Task: estimate the transition-state theory on r2SCAN+rVV10 (no better than guessing on published processes) result for the initial uptake of MoCl5 after the inhibitor butanethiol (100 Pa; a layer with a one-molecule gap in each cell wherever it stays) on bare C54-TiSi₂(001) vs. a-SiO₂ (4.1 OH/nm²) (precursor at 10 Pa) (remark: this method missed its lab check on sticking probabilities; first steps on ideal surfaces, not a film's selectivity; one patch of a glass that a learned potential made; the limits are for a further step that takes 1 s or no time; the slab has a lower form; this approach missed its lab check on selectivity; uptake on SiO2 may be too low; uptake on TiSi2(001) is rough).
Answer: lower end of the estimated range of log10 of the TiSi₂(001) versus SiO₂ uptake-rate ratio at 400 °C -9.0, lower end of the estimated range of log10 of the TiSi₂(001) versus SiO₂ uptake-rate ratio at 550 °C -9.8, upper bound of the log10 uptake-rate ratio of TiSi₂(001) to SiO₂ at 400 °C 1.8 and upper bound of the log10 uptake-rate ratio of TiSi₂(001) to SiO₂ at 550 °C 2.2